Simulation summary

bare TiN(100) surface, bis(cyclopentadienyl)dihydridomolybdenum adsorbed on a full inhibitor layer of acetylacetone (enol) (bound by Hacac → C5H7O2* + ½ H2; 3.4 per nm²), 1.78 nm² periodic slab model by transition-state theory on r2SCAN+rVV10 (remark: not checked against measurements; with estimated vibrations) -> Arrhenius activation energy E_a,des for desorption of the intact molecule, T = 250 °C 0.45 eV, log₁₀ of the Arrhenius prefactor for desorption of the intact molecule, in s⁻¹, at 250 °C 17.0, common logarithm of k_des in s⁻¹ for the molecularly adsorbed species leaving intact at 150 °C 11.6, common logarithm of k_des in s⁻¹ for the molecularly adsorbed species leaving intact at 250 °C 12.7
amorphous SiO2 with 4.1 OH per 100 Å² of surface, WCl5 adsorbed, 1.45 nm² periodic slab model by transition-state theory on optB88-vdW//r2SCAN+rVV10 (remark: not checked against measurements; one patch of a glass that a learned potential made; the slab has a lower form) -> Arrhenius activation energy E_a,des for desorption of the intact molecule, T = 250 °C 1.07 eV, common logarithm of k_des in s⁻¹ for the molecularly adsorbed species leaving intact at 150 °C 5.3, common logarithm of k_des in s⁻¹ for the molecularly adsorbed species leaving intact at 250 °C 7.7, common logarithm of k_des in s⁻¹ for the molecularly adsorbed species leaving intact at 350 °C 9.4, common logarithm of k_des in s⁻¹ for the molecularly adsorbed species leaving intact at 450 °C 10.5
bare Mo(110) surface, MoO2Cl2 adsorbed on a full inhibitor layer of pyrrole (bound by pyrrole → C4H4N* + ½ H2; 4.6 per nm²), 1.54 nm² periodic slab model by transition-state theory on r2SCAN+rVV10 (remark: not checked against measurements; the adsorbed precursor is ionized, so this holds only at about one per cell; with estimated vibrations) -> Arrhenius activation energy E_a,des for desorption of the intact molecule, T = 400 °C 0.66 eV, log₁₀ of the Arrhenius prefactor for desorption of the intact molecule, in s⁻¹, at 400 °C 16.4, common logarithm of k_des in s⁻¹ for the molecularly adsorbed species leaving intact at 250 °C 10.0, common logarithm of k_des in s⁻¹ for the molecularly adsorbed species leaving intact at 400 °C 11.5, common logarithm of k_des in s⁻¹ for the molecularly adsorbed species leaving intact at 550 °C 12.4
amorphous Al2O3 with 7.2 OH per nm², tricarbonyl(cycloheptatriene)molybdenum adsorbed on a full inhibitor layer of (dimethylamino)trimethylsilane (bound by SiMe3(NMe2) + H* → SiC3H9* + C2H7N; 2.7 per nm²), 1.11 nm² cell by transition-state theory on optB88-vdW//r2SCAN+rVV10 (remark: not checked against measurements; one patch of a glass that a learned potential made; the slab has a lower form; with estimated vibrations) -> Arrhenius activation energy E_a,des for desorption of the intact molecule, T = 250 °C 0.90 eV, common logarithm of k_des in s⁻¹ for the molecularly adsorbed species leaving intact at 150 °C 7.2, common logarithm of k_des in s⁻¹ for the molecularly adsorbed species leaving intact at 250 °C 9.2, common logarithm of k_des in s⁻¹ for the molecularly adsorbed species leaving intact at 350 °C 10.6
a-Si3N4 slab terminated by NH2 (4.3 nm⁻²) and NH (4.3 nm⁻²), tetrakis(dimethylamido)titanium adsorbed, 1.16 nm² periodic slab model by transition-state theory on rev-vdW-DF2//r2SCAN+rVV10 (remark: not checked against measurements; one patch of a glass that a learned potential made; the slab has a lower form) -> Arrhenius activation energy E_a,des for desorption of the intact molecule, T = 250 °C 0.72 eV, common logarithm of k_des in s⁻¹ for the molecularly adsorbed species leaving intact at 150 °C 9.8, common logarithm of k_des in s⁻¹ for the molecularly adsorbed species leaving intact at 250 °C 11.5, common logarithm of k_des in s⁻¹ for the molecularly adsorbed species leaving intact at 350 °C 12.6
bare Cu(111) surface, HfCl4 adsorbed on a full inhibitor layer of 1,2,4-triazole (bound by triazole → C2H2N3* + ½ H2; 5.4 per nm²), 1.48 nm² periodic slab model by transition-state theory on rev-vdW-DF2//r2SCAN+rVV10 (remark: not checked against measurements; with estimated vibrations) -> Arrhenius activation energy E_a,des for desorption of the intact molecule, T = 250 °C 1.42 eV, common logarithm of k_des in s⁻¹ for the molecularly adsorbed species leaving intact at 150 °C 0.0, common logarithm of k_des in s⁻¹ for the molecularly adsorbed species leaving intact at 250 °C 3.2, common logarithm of k_des in s⁻¹ for the molecularly adsorbed species leaving intact at 350 °C 5.4
bare Ru(0001) surface, HfCl4 adsorbed on a full inhibitor layer of benzotriazole (bound by benzotriazole → C6H5N3*; 1.9 per nm²), less one molecule per cell,, 1.57 nm² periodic slab model by transition-state theory on rev-vdW-DF2//r2SCAN+rVV10 (remark: not checked against measurements; with estimated vibrations) -> Arrhenius activation energy E_a,des for desorption of the intact molecule, T = 250 °C 2.57 eV, common logarithm of k_des in s⁻¹ for the molecularly adsorbed species leaving intact at 150 °C -13.0, common logarithm of k_des in s⁻¹ for the molecularly adsorbed species leaving intact at 250 °C -7.2, common logarithm of k_des in s⁻¹ for the molecularly adsorbed species leaving intact at 350 °C -3.2
model native oxide of Cu: Cu2O(100), bridging OH coverage 5.6 per nm², MoCl5 adsorbed on a full inhibitor layer of aniline (bound by aniline + OH* → C6H6N* + H2O; 4.2 per nm²), 1.43 nm² periodic slab model by transition-state theory on r2SCAN+rVV10 (remark: not checked against measurements; the adsorbed precursor is ionized, so this holds only at about one per cell; with estimated vibrations) -> Arrhenius activation energy E_a,des for desorption of the intact molecule, T = 400 °C 0.84 eV, log₁₀ of the Arrhenius prefactor for desorption of the intact molecule, in s⁻¹, at 400 °C 16.5, common logarithm of k_des in s⁻¹ for the molecularly adsorbed species leaving intact at 250 °C 8.5, common logarithm of k_des in s⁻¹ for the molecularly adsorbed species leaving intact at 400 °C 10.3, common logarithm of k_des in s⁻¹ for the molecularly adsorbed species leaving intact at 550 °C 11.4